Calculated properties

Formula	Symmetry	System	Theory	WF [eV]
CoAl3	P63/mmc	(10-10) surface, no spin	DFT (r2SCAN)	3.84
Mn2Co2Al	I4/mmm	(105) surface	DFT (r2SCAN)	4.39
PtCu3	Pm-3m	(110) face	DFT (r2SCAN)	4.71
HgHf2Zr2N3	P6_3/mmc	(0001) face	DFT (r2SCAN)	4.03
CaMg2Pt	Pnma	(010) face	DFT (r2SCAN)	3.28
Pt2Ti4N3	P-3m1	(0001) face	DFT (PBEsol)	4.54
Ti2NF2 MXene	-	(0001) face	DFT (r2SCAN)	4.29
HoErB8	Cmmm	(021) face	r2SCAN+rVV10	3.33
V3Ni9Cu2	Cmmm	(151) face	DFT (r2SCAN)	4.78
TaNiPd2	I4/mmm	(112) face, spin-unpolarized	DFT (r2SCAN)	4.89
TbBiTe	P4/nmm	(110) face	r2SCAN+rVV10	4.06
Nb16Sn5C12	P6_3/mmc	(0001) face	r2SCAN+rVV10	5.18